DFT results

Compound & Symmetry & Case & Functional & Change in volume [%] \\
\hline
AgTlI2 & I4/mcm & at 2 GPa & hybrid DFT (HSE06) & -8.769 \\
Al2 Ga1 In2 Sb5 & R3m, #160 & 1 GPa & DFT (r2SCAN) & -1.904 \\
2H-ScCuO₂ & P6₃/mmc, #194 & 7.5 GPa & DFT (r2SCAN) & -4.689 \\
Hf2ZrS4Te2 & P3m1 & at 1 GPa & r2SCAN+D3(BJ) & -3.055 \\